First-principles data

- Mg2Cu3Sb (R-3m): DFT-r2SCAN (remark: without LO-TO splitting) highest-frequency Γ mode without LO–TO splitting 271 1/cm
- monoclinic C6Hf4NbTa (C2/m): PET-OMat-S (machine-learned potential) lowest optical-branch frequency at the BZ center (negative for an imaginary mode) 106.0 1/cm
- tetragonal HfNbSi2Y2 (P-4m2), cell parameters taken from Y2TaNbSi2: DFT-r2SCAN ρλ along the c-axis 35.88 10⁻¹⁶ Ω m²
- RbLiMg3O4 (Cm): DFT-r2SCAN (remark: without LO-TO splitting) highest-frequency Γ mode without LO–TO splitting 631 1/cm